Calculated properties

When CH3CH2OH* → CH3CHOH* + H* on Ru(0001) already carrying 2.9 × 10¹⁴ PF3/cm² (surface cell area 1.02 nm²) is calculated with r2SCAN+rVV10//rev-vdW-DF2 (remark: the same calculation in rev-vdW-DF2 missed its lab check on clean surfaces' barriers; any barrier to entering the layer is left out), the transition-state level on the energy profile, with the gas-phase reactant as zero is -0.45 eV. When the reaction Rh(C2H4)2(Cp)* → Rh(C2H4)2* + (Cp)* on Rh(211) precovered with 7.3 CO per nm² (1.78 nm² cell) is calculated with RPBE//rev-vdW-DF2 (remark: only an estimate, as no saddle converged), the transition-state level on the energy profile, with the gas-phase reactant as zero is 2.66 eV. When the decomposition of surface-bound O2 to 2 surface-bound oxygen atoms on Ir(211) already carrying 9.1 O per nm² (surface cell area 1.09 nm²) is calculated with RPBE//rev-vdW-DF2 (remark: the layer has a lower arrangement that the search missed; the layer rearranges into a higher form than its reference, and a lower one may exist; the search may have missed a lower arrangement of the layer; any barrier to entering the layer is left out), the transition-state level on the energy profile, with the gas-phase reactant as zero is 0.18 eV. When the reaction MoOCl4* → MoOCl3* + Cl* on Mo(110) precovered with 14.3 Al per nm² (1.12 nm² cell) is calculated with optB88-vdW//rev-vdW-DF2 (remark: the same calculation in rev-vdW-DF2 missed its lab check on clean surfaces' barriers), the transition-state level on the energy profile, with the gas-phase reactant as zero is -4.08 eV.